| formula | symmetry | case | method | remark | result |
|---|---|---|---|---|---|
| Ru4Ge3C | R3 | +0.5% uniaxial strain along [0001] | GGA-PBE | doubtful: the gap is so narrow that the bands may be crossed or inverted | computed minimum direct band gap 0.151 eV |
| Cs2NaAuCl6 | I4/mmm | - | GGA-PBE | - | volume 32.7 Å³ per atom |
| MnFePtNi5 | P4/mmm | biaxial ε_∥ = -3%, (100) plane | PET-OMat-S (machine-learned potential) | - | volume 11.4 Å³ per atom |
| RbAgNiO2 | Cccm | - | r2SCAN meta-GGA | - | magnetic moment per atom 0.00 μB/atom |